MgGaF5 in C2/c was studied in an optimally tuned hybrid (PBE-based, with a spin-orbit correction), where its computed energy difference ΔEg between the smallest direct and fundamental band gaps using the optimally tuned (OT) hybrid equals 0.00 eV.

Within DFT (r2SCAN), the (100) surface of TiWN2 in P4/mmm (remark: perhaps lowered by a distortion) is found to have a γ_surf of 1.40 J/m2.

Within DFT (r2SCAN), olivine Mg2SiO4 is found to have an ion-clamped dielectric constant (r²SCAN) of 2.73.

Ca5Au2 in C2/c was studied in DFT (r2SCAN), where its electrical resistivity at 300 K equals 37.5 micro-ohm cm.

Within DFT (r2SCAN), Zn2GeS4 in I-4 is found to have a density ρ of 3.81 g/cm3, an energy relative to competing phases of 19 meV/atom and a crystal binding energy relative to isolated atoms of 3.38 eV/atom.

CaAu5Zn in I-4m2 was studied in DFT (r2SCAN), where its E_f equals -0.46 eV/atom.

Within hybrid DFT (HSE06), Au2SnO3 in P2_12_12_1 is found to have a net magnetic moment μ of 0.00 Bohr magnetons per atom.

Within r2SCAN+rVV10, Zn2SiTe4 in I-4 is found to have a net magnetic moment μ of 0.00 Bohr magnetons per atom.